r2SCAN+rVV10//rev-vdW-DF2 predicts that the reaction HCOOH* → CHOH* + O* on Mo(110) precovered with 2.9 (CH3)3CN per nm² (1.75 nm² cell) (remark: not checked against measurements) has a ΔE_rxn (species adsorbed separately) of -1.48 eV.